Q: What does HSE06 + spin-orbit coupling give for the interface of In0.125Al0.75Ga0.125As with AlAsSb (Sb content 37.5%), strained to InP (110)?
A: The conduction band discontinuity ΔE_c (positive if higher in AlAs0.625Sb0.375) is 0.174 eV, the valence band discontinuity ΔE_v (positive if higher in In0.125Al0.75Ga0.125As) is -0.213 eV, the calculated E_g(In0.125Al0.75Ga0.125As) is 1.61 eV and the calculated E_g(AlAs0.625Sb0.375) is 1.57 eV.

Q: What does r2SCAN with HSE06 band edges give for the Hf3Zr/a-ZrO2 interface (remark: a learned potential made the glass; doubtful)?
A: The φ_Bp is 4.21 eV.

Task: estimate the r2SCAN+rVV10 result for CoAl(100) deposited on Ta3B2(100).
Answer: work of separation per unit area 6.88 J/m2, smallest cross-interface atomic separation 1.99 angstrom and ΔΦ (CoAl relative to Ta3B2) 0.662 eV

Task: estimate the r2SCAN+rVV10 with HSE06 band edges result for Fm-3m Au(111) on P-31m SrSb2O6(10-11), fit 4 (remark: this method failed a lab check: a barrier's change between two metals on one substrate).
Answer: φ_Bn 1.65 eV and φ_Bp 3.21 eV